Relaxed structures from a DFT study of the reaction SiHCl2* → SiHCl* + Cl* (decomposition of an adsorbed fragment; the group's Cl moves to a surface Si atom that is three or more bonds from its site, and its Si atom bonds to a surface Si atom that is two bonds from its site) at the two atoms of one dimer (Si-SiHCl2 and Si-H) on otherwise clean Si0.5Ge0.5(001)-2×1, strained to the lattice of Si (−2.0%)

They can include metastable forms and reference structures, such as a clean host or a free molecule. Learned potentials proposed many of the starting structures, and made any amorphous part.

A slab (Cl2Ge55H34Si58), relaxed in r2SCAN+rVV10 with the first 64 atoms held:
149
Lattice="15.3748 0 0 0 15.3748 0 0 0 25" pbc="T T F"
H 1.922 0.803 6.033
H 5.766 0.766 6
H 9.609 0.803 6.033
H 13.453 0.766 6
H 1.922 3.04 6.033
H 9.609 3.04 6.033
H 5.766 3.078 6
H 13.453 3.078 6
H 1.922 4.647 6.033
H 5.766 4.647 6.033
H 9.609 4.61 6
H 13.453 4.61 6
H 1.922 6.884 6.033
H 5.766 6.884 6.033
H 9.609 6.922 6
H 13.453 6.922 6
H 1.922 8.453 6
H 5.766 8.453 6
H 9.609 8.453 6
H 13.453 8.491 6.033
H 13.453 10.728 6.033
H 1.922 10.765 6
H 5.766 10.765 6
H 9.609 10.765 6
H 1.922 12.335 6.033
H 5.766 12.335 6.033
H 9.609 12.297 6
H 13.453 12.335 6.033
H 1.922 14.571 6.033
H 5.766 14.571 6.033
H 9.609 14.609 6
H 13.453 14.571 6.033
Si 1.922 1.922 7.018
Ge 5.766 1.922 7.018
Si 9.609 1.922 7.018
Ge 13.453 1.922 7.018
Si 1.922 5.766 7.018
Si 5.766 5.766 7.018
Ge 9.609 5.766 7.018
Ge 13.453 5.766 7.018
Ge 1.922 9.609 7.018
Ge 5.766 9.609 7.018
Ge 9.609 9.609 7.018
Si 13.453 9.609 7.018
Si 1.922 13.453 7.018
Si 5.766 13.453 7.018
Ge 9.609 13.453 7.018
Si 13.453 13.453 7.018
Si 0 1.922 8.424
Ge 3.844 1.922 8.424
Si 7.687 1.922 8.424
Ge 11.531 1.922 8.424
Ge 0 5.766 8.424
Si 3.844 5.766 8.424
Ge 7.687 5.766 8.424
Ge 11.531 5.766 8.424
Ge 0 9.609 8.424
Si 3.844 9.609 8.424
Si 7.687 9.609 8.424
Si 11.531 9.609 8.424
Ge 0 13.453 8.424
Ge 3.844 13.453 8.424
Si 7.687 13.453 8.424
Si 11.531 13.453 8.424
Si 15.318 0.029 9.81
Ge 7.653 3.819 9.842
Ge 15.317 3.816 9.849
Si 3.89 3.872 9.794
Si 11.565 3.85 9.848
Si 0.001 7.684 9.812
Ge 3.844 7.68 9.817
Ge 7.675 7.707 9.848
Ge 11.576 7.706 9.821
Ge 3.864 11.508 9.826
Si 7.692 11.532 9.768
Si 11.567 11.546 9.766
Si 15.363 11.538 9.819
Si 7.67 15.373 9.796
Ge 11.535 15.338 9.874
Ge 3.838 15.371 9.884
Si 1.844 0.03 11.148
Ge 1.969 3.816 11.145
Si 1.889 7.718 11.143
Si 9.644 7.682 11.139
Si 1.903 11.514 11.123
Si 9.632 11.564 11.056
Ge 9.619 3.818 11.211
Si 9.543 15.336 11.186
Si 13.469 0.011 11.296
Si 13.417 3.826 11.312
Ge 5.736 3.856 11.342
Ge 5.744 7.669 11.343
Ge 13.509 7.708 11.288
Ge 5.817 11.525 11.274
Ge 13.46 11.569 11.275
Ge 5.804 15.36 11.336
Si 9.694 9.639 12.329
Si 1.917 1.897 12.524
Si 9.584 1.859 12.546
Ge 1.919 5.79 12.536
Si 1.929 9.629 12.47
Si 9.556 13.401 12.514
Ge 1.88 13.45 12.498
Ge 9.562 5.812 12.601
Si 13.427 1.923 12.689
Si 13.542 9.635 12.692
Si 13.461 13.501 12.724
Ge 5.716 1.915 12.822
Ge 13.502 5.753 12.765
Ge 5.744 9.615 12.772
Ge 5.767 13.416 12.827
Ge 5.79 5.771 12.882
Si 7.908 9.61 13.768
Ge 11.503 9.584 13.893
Ge 0.031 1.877 14.036
Si 0.12 9.552 13.99
Si 3.693 9.707 14.044
Ge 11.417 13.582 14.009
Ge 11.456 1.823 14.062
Si 3.679 1.999 14.086
Si 0.097 5.932 14.124
Si 3.714 13.273 14.083
Si 7.787 13.322 14.148
Si 0.017 13.592 14.077
Ge 7.772 1.997 14.159
Ge 3.754 5.638 14.223
Ge 11.494 5.831 14.151
Ge 7.801 5.763 14.316
Si 0.942 3.902 14.846
Si 2.805 7.704 14.825
Si 0.923 11.586 14.766
Si 10.533 3.829 14.896
Ge 2.843 15.313 14.888
Si 8.726 15.333 14.899
Ge 10.849 11.521 15.173
Si 10.825 7.803 15.294
Si 8.442 7.925 15.303
Si 8.415 11.315 15.284
Si 0.574 7.786 15.529
Ge 0.461 0.013 15.694
Ge 3.186 11.489 15.663
Ge 11.012 15.359 15.722
Ge 3.196 3.747 15.754
Ge 8.3 3.813 15.834
H 11.422 7.902 16.655
Si 7.839 9.619 16.894
Cl 5.79 9.547 17.209
Cl 11.697 11.425 17.195
H 8.459 9.663 18.245

A slab (Cl2Ge55H34Si58), relaxed in r2SCAN+rVV10 with the first 64 atoms held:
149
Lattice="15.3748 0 0 0 15.3748 0 0 0 25" pbc="T T F"
H 1.922 0.803 6.033
H 5.766 0.766 6
H 9.609 0.803 6.033
H 13.453 0.766 6
H 1.922 3.04 6.033
H 9.609 3.04 6.033
H 5.766 3.078 6
H 13.453 3.078 6
H 1.922 4.647 6.033
H 5.766 4.647 6.033
H 9.609 4.61 6
H 13.453 4.61 6
H 1.922 6.884 6.033
H 5.766 6.884 6.033
H 9.609 6.922 6
H 13.453 6.922 6
H 1.922 8.453 6
H 5.766 8.453 6
H 9.609 8.453 6
H 13.453 8.491 6.033
H 13.453 10.728 6.033
H 1.922 10.765 6
H 5.766 10.765 6
H 9.609 10.765 6
H 1.922 12.335 6.033
H 5.766 12.335 6.033
H 9.609 12.297 6
H 13.453 12.335 6.033
H 1.922 14.571 6.033
H 5.766 14.571 6.033
H 9.609 14.609 6
H 13.453 14.571 6.033
Si 1.922 1.922 7.018
Ge 5.766 1.922 7.018
Si 9.609 1.922 7.018
Ge 13.453 1.922 7.018
Si 1.922 5.766 7.018
Si 5.766 5.766 7.018
Ge 9.609 5.766 7.018
Ge 13.453 5.766 7.018
Ge 1.922 9.609 7.018
Ge 5.766 9.609 7.018
Ge 9.609 9.609 7.018
Si 13.453 9.609 7.018
Si 1.922 13.453 7.018
Si 5.766 13.453 7.018
Ge 9.609 13.453 7.018
Si 13.453 13.453 7.018
Si 0 1.922 8.424
Ge 3.844 1.922 8.424
Si 7.687 1.922 8.424
Ge 11.531 1.922 8.424
Ge 0 5.766 8.424
Si 3.844 5.766 8.424
Ge 7.687 5.766 8.424
Ge 11.531 5.766 8.424
Ge 0 9.609 8.424
Si 3.844 9.609 8.424
Si 7.687 9.609 8.424
Si 11.531 9.609 8.424
Ge 0 13.453 8.424
Ge 3.844 13.453 8.424
Si 7.687 13.453 8.424
Si 11.531 13.453 8.424
Si 7.672 -0.001 9.794
Si 15.319 0.028 9.811
Ge 7.653 3.819 9.842
Si 11.565 3.85 9.848
Si 3.888 3.872 9.793
Si -0.001 7.684 9.813
Ge 3.842 7.68 9.816
Ge 7.678 7.707 9.848
Ge 11.576 7.707 9.824
Ge 3.863 11.508 9.823
Si 7.695 11.532 9.768
Si 11.567 11.545 9.767
Si 15.361 11.538 9.82
Ge 15.314 3.816 9.851
Ge 11.539 15.338 9.874
Ge 3.838 15.371 9.883
Ge 1.967 3.813 11.144
Si 1.888 7.716 11.142
Si 9.644 7.686 11.143
Si 1.903 11.512 11.122
Si 9.633 11.564 11.06
Si 1.846 0.027 11.15
Ge 9.619 3.819 11.211
Si 9.547 15.34 11.182
Si 13.472 0.01 11.3
Si 13.414 3.828 11.316
Ge 5.734 3.854 11.338
Ge 5.744 7.667 11.337
Ge 13.509 7.71 11.294
Ge 5.815 11.528 11.268
Ge 13.459 11.567 11.28
Ge 5.804 15.363 11.331
Si 9.701 9.64 12.339
Si 1.915 1.896 12.525
Si 9.584 1.86 12.545
Ge 1.914 5.788 12.536
Si 1.928 9.627 12.468
Ge 1.886 13.446 12.5
Si 9.563 13.407 12.508
Ge 9.559 5.812 12.6
Si 13.425 1.923 12.692
Si 13.542 9.635 12.702
Si 13.466 13.499 12.731
Ge 5.716 1.915 12.82
Ge 13.492 5.755 12.772
Ge 5.746 9.617 12.759
Ge 5.768 13.419 12.818
Ge 5.784 5.768 12.873
Si 7.903 9.619 13.763
Ge 11.502 9.585 13.911
Ge 0.03 1.874 14.037
Si 0.126 9.553 13.996
Si 3.699 9.698 14.035
Ge 11.42 13.585 14.011
Ge 11.453 1.826 14.064
Si 3.679 1.994 14.084
Si 0.094 5.929 14.125
Si 3.723 13.268 14.083
Si 7.788 13.331 14.13
Si 0.028 13.582 14.083
Ge 7.77 2 14.158
Ge 3.753 5.629 14.22
Ge 11.482 5.839 14.161
Ge 7.79 5.766 14.305
Si 0.941 3.899 14.846
Si 2.806 7.695 14.817
Si 0.944 11.58 14.785
Si 10.526 3.832 14.896
Ge 2.846 15.307 14.888
Si 8.724 15.337 14.896
Ge 10.851 11.53 15.182
Si 10.801 7.808 15.313
Si 8.417 7.922 15.299
Si 8.42 11.34 15.272
Si 0.579 7.781 15.527
Ge 0.465 0.01 15.695
Ge 3.219 11.478 15.667
Ge 11.01 15.361 15.724
Ge 3.196 3.741 15.754
Ge 8.291 3.82 15.829
H 6.118 9.659 16.572
H 11.393 7.901 16.675
Si 7.602 9.648 16.741
Cl 11.708 11.448 17.196
Cl 7.994 9.676 18.763

A slab (Cl2Ge55H36Si58), relaxed in r2SCAN+rVV10 with the first 64 atoms held:
151
Lattice="15.3748 0 0 0 15.3748 0 0 0 25" pbc="T T F"
H 1.922 0.803 6.033
H 5.766 0.766 6
H 9.609 0.803 6.033
H 13.453 0.766 6
H 1.922 3.04 6.033
H 9.609 3.04 6.033
H 5.766 3.078 6
H 13.453 3.078 6
H 1.922 4.647 6.033
H 5.766 4.647 6.033
H 9.609 4.61 6
H 13.453 4.61 6
H 1.922 6.884 6.033
H 5.766 6.884 6.033
H 9.609 6.921 6
H 13.453 6.921 6
H 1.922 8.453 6
H 5.766 8.453 6
H 9.609 8.453 6
H 13.453 8.491 6.033
H 13.453 10.728 6.033
H 1.922 10.765 6
H 5.766 10.765 6
H 9.609 10.765 6
H 1.922 12.335 6.033
H 5.766 12.335 6.033
H 9.609 12.297 6
H 13.453 12.335 6.033
H 1.922 14.571 6.033
H 5.766 14.571 6.033
H 9.609 14.609 6
H 13.453 14.571 6.033
Si 1.922 1.922 7.018
Ge 5.766 1.922 7.018
Si 9.609 1.922 7.018
Ge 13.453 1.922 7.018
Si 1.922 5.766 7.018
Si 5.766 5.766 7.018
Ge 9.609 5.766 7.018
Ge 13.453 5.766 7.018
Ge 1.922 9.609 7.018
Ge 5.766 9.609 7.018
Ge 9.609 9.609 7.018
Si 13.453 9.609 7.018
Si 1.922 13.453 7.018
Si 5.766 13.453 7.018
Ge 9.609 13.453 7.018
Si 13.453 13.453 7.018
Si 0 1.922 8.424
Ge 3.844 1.922 8.424
Si 7.687 1.922 8.424
Ge 11.531 1.922 8.424
Ge 0 5.766 8.424
Si 3.844 5.766 8.424
Ge 7.687 5.766 8.424
Ge 11.531 5.766 8.424
Ge 0 9.609 8.424
Si 3.844 9.609 8.424
Si 7.687 9.609 8.424
Si 11.531 9.609 8.424
Ge 0 13.453 8.424
Ge 3.844 13.453 8.424
Si 7.687 13.453 8.424
Si 11.531 13.453 8.424
Si 7.672 -0.001 9.794
Si 15.318 0.028 9.814
Ge 7.648 3.819 9.84
Si 11.557 3.847 9.845
Ge 15.31 3.813 9.847
Si 3.877 3.871 9.798
Si 0.003 7.687 9.808
Ge 3.859 7.682 9.809
Ge 7.681 7.709 9.848
Ge 11.576 7.707 9.821
Ge 3.859 11.506 9.826
Si 7.693 11.532 9.766
Si 11.564 11.546 9.764
Si 15.368 11.535 9.824
Ge 11.541 15.338 9.875
Ge 3.836 15.371 9.886
Si 1.901 7.712 11.121
Si 9.649 7.689 11.143
Si 1.905 11.494 11.141
Si 9.631 11.567 11.057
Si 1.842 0.025 11.157
Ge 1.951 3.812 11.154
Ge 9.614 3.822 11.209
Si 9.548 15.341 11.181
Si 13.473 0.005 11.308
Si 13.407 3.817 11.305
Ge 5.73 3.86 11.335
Ge 5.754 7.673 11.342
Ge 13.513 7.713 11.288
Ge 5.816 11.53 11.266
Ge 13.457 11.573 11.272
Ge 5.804 15.367 11.332
Si 9.712 9.645 12.337
Si 1.912 1.892 12.541
Si 9.583 1.862 12.541
Ge 1.943 5.799 12.507
Si 1.971 9.596 12.476
Ge 1.892 13.439 12.505
Si 9.57 13.409 12.505
Ge 9.555 5.815 12.599
Si 13.426 1.921 12.697
Ge 13.473 5.747 12.747
Si 13.521 9.642 12.691
Si 13.464 13.492 12.74
Ge 5.717 1.922 12.819
Ge 5.751 9.629 12.765
Ge 5.777 13.422 12.815
Ge 5.777 5.768 12.871
Si 7.915 9.624 13.755
Ge 11.493 9.616 13.926
Si 0.124 9.615 13.952
Ge 11.413 13.556 14.017
Ge 0.024 1.848 14.062
Ge 11.449 1.829 14.061
Si 3.686 2.021 14.095
Si 0.097 5.828 14.058
Si 3.712 9.687 14.055
Si 3.733 13.296 14.083
Si 7.798 13.327 14.127
Si 0.032 13.572 14.091
Ge 7.772 2.003 14.156
Ge 3.718 5.7 14.164
Ge 11.479 5.837 14.16
Ge 7.783 5.77 14.3
Si 1.006 11.599 14.793
Si 0.998 3.845 14.855
Si 10.52 3.832 14.896
Ge 2.858 15.333 14.897
Si 8.723 15.336 14.892
Si 3.14 7.742 15.248
Si 0.737 7.753 15.25
Si 10.797 7.813 15.299
Si 8.409 7.924 15.294
Si 8.459 11.343 15.264
Ge 10.879 11.533 15.256
Ge 3.249 3.8 15.733
Ge 3.27 11.495 15.66
Ge 0.475 15.364 15.704
Ge 11.008 15.358 15.705
Ge 8.286 3.825 15.826
H 6.098 9.696 16.467
H 0.167 7.794 16.627
H 11.388 7.903 16.665
Si 7.57 9.666 16.701
H 11.462 11.477 16.676
Cl 3.811 7.789 17.219
Cl 7.872 9.689 18.744

A slab (Cl2Ge55H34Si58), relaxed in r2SCAN+rVV10 with the first 64 atoms held:
149
Lattice="15.3748 0 0 0 15.3748 0 0 0 25" pbc="T T F"
H 1.922 0.803 6.033
H 5.766 0.766 6
H 9.609 0.803 6.033
H 13.453 0.766 6
H 1.922 3.04 6.033
H 9.609 3.04 6.033
H 5.766 3.078 6
H 13.453 3.078 6
H 1.922 4.647 6.033
H 5.766 4.647 6.033
H 9.609 4.61 6
H 13.453 4.61 6
H 1.922 6.884 6.033
H 5.766 6.884 6.033
H 9.609 6.921 6
H 13.453 6.921 6
H 1.922 8.453 6
H 5.766 8.453 6
H 9.609 8.453 6
H 13.453 8.491 6.033
H 13.453 10.728 6.033
H 1.922 10.765 6
H 5.766 10.765 6
H 9.609 10.765 6
H 1.922 12.335 6.033
H 5.766 12.335 6.033
H 9.609 12.297 6
H 13.453 12.335 6.033
H 1.922 14.571 6.033
H 5.766 14.571 6.033
H 9.609 14.609 6
H 13.453 14.571 6.033
Si 1.922 1.922 7.018
Ge 5.766 1.922 7.018
Si 9.609 1.922 7.018
Ge 13.453 1.922 7.018
Si 1.922 5.766 7.018
Si 5.766 5.766 7.018
Ge 9.609 5.766 7.018
Ge 13.453 5.766 7.018
Ge 1.922 9.609 7.018
Ge 5.766 9.609 7.018
Ge 9.609 9.609 7.018
Si 13.453 9.609 7.018
Si 1.922 13.453 7.018
Si 5.766 13.453 7.018
Ge 9.609 13.453 7.018
Si 13.453 13.453 7.018
Si 0 1.922 8.424
Ge 3.844 1.922 8.424
Si 7.687 1.922 8.424
Ge 11.531 1.922 8.424
Ge 0 5.766 8.424
Si 3.844 5.766 8.424
Ge 7.687 5.766 8.424
Ge 11.531 5.766 8.424
Ge 0 9.609 8.424
Si 3.844 9.609 8.424
Si 7.687 9.609 8.424
Si 11.531 9.609 8.424
Ge 0 13.453 8.424
Ge 3.844 13.453 8.424
Si 7.687 13.453 8.424
Si 11.531 13.453 8.424
Si 7.675 -0.001 9.794
Si 15.32 0.028 9.812
Ge 7.647 3.819 9.839
Si 11.556 3.847 9.844
Ge 15.31 3.814 9.847
Si 3.878 3.872 9.797
Si 0.003 7.686 9.808
Ge 3.851 7.681 9.813
Ge 7.677 7.709 9.847
Ge 11.573 7.707 9.821
Ge 3.862 11.506 9.826
Si 7.696 11.533 9.769
Si 11.565 11.546 9.764
Si 15.369 11.535 9.825
Ge 11.541 15.337 9.876
Ge 3.839 15.371 9.883
Si 1.894 7.712 11.132
Si 9.645 7.687 11.143
Si 1.907 11.494 11.14
Si 9.636 11.566 11.063
Si 1.846 0.025 11.152
Ge 1.952 3.81 11.152
Ge 9.612 3.82 11.208
Si 9.549 15.335 11.184
Si 13.475 0.008 11.304
Si 13.407 3.817 11.303
Ge 5.731 3.86 11.333
Ge 5.749 7.671 11.341
Ge 13.511 7.712 11.285
Ge 5.818 11.531 11.266
Ge 13.458 11.574 11.271
Ge 5.806 15.368 11.331
Si 9.704 9.643 12.339
Si 1.914 1.89 12.537
Si 9.582 1.86 12.54
Ge 1.946 5.795 12.517
Si 1.971 9.599 12.487
Ge 1.897 13.442 12.499
Si 9.569 13.402 12.519
Ge 9.552 5.813 12.599
Si 13.428 1.923 12.695
Ge 13.466 5.748 12.744
Si 13.514 9.642 12.687
Si 13.471 13.496 12.735
Ge 5.717 1.922 12.817
Ge 5.747 9.628 12.763
Ge 5.779 13.424 12.816
Ge 5.777 5.766 12.87
Si 7.906 9.622 13.756
Ge 11.493 9.621 13.928
Si 0.108 9.619 13.959
Ge 11.431 13.576 14.022
Ge 0.027 1.846 14.056
Ge 11.45 1.839 14.054
Si 3.685 2.022 14.092
Si 0.082 5.823 14.064
Si 3.716 9.69 14.06
Si 3.734 13.296 14.08
Si 7.794 13.325 14.137
Si 0.039 13.574 14.083
Ge 7.771 2.003 14.156
Ge 3.725 5.693 14.17
Ge 11.476 5.843 14.158
Ge 7.782 5.772 14.3
Si 1.003 11.598 14.792
Si 0.994 3.845 14.854
Si 10.52 3.838 14.893
Ge 2.859 15.334 14.893
Si 8.723 15.338 14.889
Si 0.759 7.749 15.198
Si 3.155 7.74 15.247
Si 10.794 7.817 15.299
Si 8.407 7.925 15.295
Si 8.453 11.339 15.264
Ge 10.883 11.545 15.265
Ge 11.01 0 15.703
Ge 3.247 3.796 15.737
Ge 3.269 11.5 15.661
Ge 0.475 15.364 15.701
Ge 8.287 3.826 15.826
H 6.097 9.691 16.489
H 11.386 7.899 16.665
Si 7.571 9.666 16.708
Cl 3.826 7.788 17.216
Cl 7.897 9.687 18.747
